Within PET-OMat-S (machine-learned potential), hexagonal SrPd3Cu2 (P6/mmm) is found to have a shear modulus (Hill average) of 43.84 GPa, a Young's modulus (Hill average) of 114.0 GPa, an elastic constant C11 of 142.8 GPa, an elastic constant C12 of 61.71 GPa, an elastic constant C13 of 68.01 GPa and an elastic constant C33 of 183.5 GPa.